Calculated properties

| Compound | Space group | Theory | Result |
|---|---|---|---|
| Pd4Al3Si | R3 | r²SCAN | average Bader charge of Pd -1.49 e; average Bader charge of Al 1.86 e; average Bader charge of Si 0.39 e |
| Y2Rh3PdGe4 | P-4m2 | r²SCAN | average Bader charge of Y 1.79 e; average Bader charge of Rh -0.99 e; average Bader charge of Pd -0.60 e; average Bader charge of Ge 0.00 e |
| M-type gadolinium tantalate | - | r²SCAN | average Bader charge of Gd 2.24 e; average Bader charge of Ta 2.95 e; average Bader charge of O -1.30 e |
| PdAg2Au3 | P2_1/m | r²SCAN | average Bader charge of Pd -0.02 e; average Bader charge of Ag 0.24 e; average Bader charge of Au -0.15 e |
| Cr2Ir3B5 | Imm2 | r²SCAN | average Bader charge of Cr 1.10 e; average Bader charge of Ir -0.49 e; average Bader charge of B -0.15 e |
| Ni8Au | I4/mmm | r²SCAN | average Bader charge of Ni 0.07 e; average Bader charge of Au -0.59 e |
| ordered Ba0.5Sr1.5Pt | C2/m | r²SCAN+rVV10 | average Bader charge of Ba 0.97 e; average Bader charge of Sr 0.99 e; average Bader charge of Pt -1.97 e |
| BaRhSbO6 | P312 | r²SCAN | average Bader charge of Ba 1.72 e; average Bader charge of Rh 1.84 e; average Bader charge of Sb 3.00 e; average Bader charge of O -1.09 e |
| RhPt2Zn | P4/mmm | r²SCAN | average Bader charge of Rh 0.23 e; average Bader charge of Pt -0.44 e; average Bader charge of Zn 0.65 e |
| Co5Ir | C2/m | r²SCAN | average Bader charge of Co 0.17 e; average Bader charge of Ir -0.85 e |
| Ag6SbF12 | R-3 | r²SCAN | average Bader charge of Ag 0.88 e; average Bader charge of Sb 3.37 e; average Bader charge of F -0.72 e |
| Mg4AgZn | I422 | r²SCAN | average Bader charge of Mg 1.17 e; average Bader charge of Ag -2.60 e; average Bader charge of Zn -2.07 e |
| Ho2CF2 | P-3m1 | r²SCAN | average Bader charge of Ho 1.96 e; average Bader charge of C -2.23 e; average Bader charge of F -0.85 e |
| Ti2IrPt | P4/mmm | r²SCAN | average Bader charge of Ti 1.47 e; average Bader charge of Ir -1.43 e; average Bader charge of Pt -1.52 e |
| Al2P4S13 | P-1 | r²SCAN+rVV10 | average Bader charge of Al 2.36 e; average Bader charge of P 1.58 e; average Bader charge of S -0.85 e |
| Ag3Ga6Al | P-3m1 | r²SCAN | average Bader charge of Ag -0.16 e; average Bader charge of Ga -0.07 e; average Bader charge of Al 0.90 e |